Simulation summary

Task: estimate the r2SCAN+rVV10 result for the (211) face of GeIn2Te (I-42d, #122).
Answer: surface energy γ 0.61 J m⁻²

Q: What does r²SCAN give for the (112) face of Co5FeGa2 (P4/mmm, #123)?
A: The surface energy γ is 2.11 J m⁻².

Task: estimate the r²SCAN result for the (110) face of AsBrLi6O5 (F-43m, #216).
Answer: surface energy γ 0.63 J m⁻²

Task: estimate the r²SCAN result for the (101) face of CaSiSr (Pnma, #62).
Answer: surface energy γ 0.75 J m⁻²

Task: estimate the r²SCAN result for the (101) surface of AgCuZnSnSe4 (I-4).
Answer: surface energy γ 0.34 J m⁻²

Q: What does r²SCAN give for the (131) face of Mg5P8 (C2/m, #12)?
A: The surface energy γ is 0.60 J m⁻².

Q: What does r²SCAN give for the (010) face of AsCaP2 (P-1, #2)?
A: The surface energy γ is 0.44 J m⁻².

Q: What does r²SCAN give for the (10-10) face of MnS4Zn3 (P3m1, #156)?
A: The surface energy γ is 0.52 J m⁻².

Q: What does r²SCAN give for the (111) surface of Sc4IrGa12 (Im-3m)?
A: The surface energy γ is 1.14 J m⁻².

Task: estimate the r²SCAN result for the (152) face of Cd3Hg2S4Se (Imm2, #44).
Answer: surface energy γ 0.36 J m⁻²

Task: estimate the r²SCAN result for the (10-11) face of Al2Fe3Ge (P63/mmc, #194).
Answer: surface energy γ 1.59 J m⁻²

Q: What does r2SCAN+rVV10 give for the (001) surface of YO(OH) (P21/m)?
A: The surface energy γ is 0.59 J m⁻².

Q: What does r²SCAN give for the (10-11) face of D019 Co3W?
A: The surface energy γ is 3.15 J m⁻².

Task: estimate the r²SCAN result for the (001) face of Fe2Ge2Nd (I4/mmm, #139).
Answer: surface energy γ 1.50 J m⁻²

Task: estimate the r2SCAN+rVV10 result for the (0001) surface of Bi2Sn3Te6 (R-3m).
Answer: surface energy γ 0.15 J m⁻²

Q: What does r2SCAN+U+rVV10 give for the (111) face of CrTcOF5·4H2O (P21, #4) (remark: may be polar)?
A: The surface energy γ is 0.71 J m⁻².

Task: estimate the r²SCAN result for the (210) face of half-Heusler BiNiSc (without spin polarization).
Answer: surface energy γ 1.39 J m⁻²

Task: estimate the r²SCAN result for the (211) face of HfTcV (Imma, #74).
Answer: surface energy γ 2.85 J m⁻²

Q: What does r2SCAN+rVV10 give for the (100) surface of Sb2TeS2 (C2/m)?
A: The surface energy γ is 0.18 J m⁻².

Task: estimate the r²SCAN result for the (103) surface of Li2BaTe2 (I4/mmm).
Answer: surface energy γ 0.31 J m⁻²

Q: What does r²SCAN give for the (111) surface of half-Heusler ZrPdPb (F-43m)?
A: The surface energy γ is 1.56 J m⁻².

Task: estimate the r²SCAN result for the (103) face of Ge2Rh2Tb (I4/mmm, #139).
Answer: surface energy γ 1.33 J m⁻²

Q: What does r²SCAN give for the (211) face of CaLa2S4 (I-42d, #122)?
A: The surface energy γ is 0.73 J m⁻².

Task: estimate the r²SCAN result for the (11-1) face of B2Fe6Ge (C2/m, #12).
Answer: surface energy γ 2.10 J m⁻²